Simulation summary

Task: estimate the HSE06 hybrid DFT result for a Hf–Nb defect pair (HfZr–NbZr) in monoclinic zirconia (charge -1, spin 1, about C1 symmetry, nucleus: Nb with 7 O at 2.11 to 2.28 Å, part of the defect and with the most spin) (remark: transition-metal guests' couplings missed their lab check; much of the isotropic part may be the PAW potential's error; the PAW potential put a test molecule's isotropic part far off; the orbital term is left out, and may be large).
Answer: ⁹³Nb principal hyperfine coupling constant of smallest magnitude -202 MHz, ⁹³Nb HFC principal value (middle in magnitude) -255 MHz, principal component of A(⁹³Nb) with the largest absolute value -300 MHz and core-polarization contribution to the ⁹³Nb isotropic hyperfine coupling constant -43.2 MHz